Calculated properties

[r2SCAN+rVV10] W₈V (110) surface (#139), film 6.6 angstroms in thickness: workfunction = 5.01 eV
[r2SCAN] MnRu5Al4 (P4/mmm), (110) surface, 4.2 Å film (remark: doubtful): workfunction = 4.59 eV
[rev-vdW-DF2] MnPdSrGe₂ (100) surface (#119), film 8.5 angstroms in thickness: workfunction = 4.00 eV
[HSE06] Rh3PtAl4 (P4/mmm), (110) surface, 10.4 Å film: workfunction = 4.81 eV
[HSE06] GaZnNb (100) surface (#129), film 3.7 angstroms in thickness: workfunction = 4.12 eV
[HSE06] ThNiSi (I41md), (100) surface, 8.1 Å film: workfunction = 3.75 eV
[r2SCAN+rVV10+SOC] Zn₄Pd₂Pt₃ (11-20) surface (#164), film 8.5 angstroms in thickness: workfunction = 4.98 eV
[r2SCAN] NbHf₂CN₂ (100) surface (#107), film 9.5 angstroms in thickness: workfunction = 3.32 eV
[r2SCAN] Co2NiAl3 (P3m1), (11-20) surface, 8.1 Å film (remark: doubtful): workfunction = 4.27 eV
[optB86b-vdW] hcp calcium (0001) surface, film 16.0 angstroms in thickness: workfunction = 3.16 eV; vs expt.: Ca (Fm-3m): work function 2.76 eV (mean of several measurements)
[PBEsol] TmKS₂ (11-20) surface (#166), film 6.0 angstroms in thickness: workfunction = 4.21 eV
[r2SCAN+SOC] In₂Au₆Pd (010) surface (#12), film 8.2 angstroms in thickness: workfunction = 4.76 eV
[vdW-DF2] NiMn₃ (10-10) surface (#194), film 8.5 angstroms in thickness: workfunction = 5.10 eV
[r2SCAN+D4] AuBa₂N₂ (010) surface (#15), film 6.4 angstroms in thickness: workfunction = 1.88 eV
[BLYP] InLaO (100) surface (#129), film 10.1 angstroms in thickness: workfunction = 2.01 eV
[GAM] Ti2Se3 (P21/m), (010) surface, 5.3 Å film: workfunction = 4.69 eV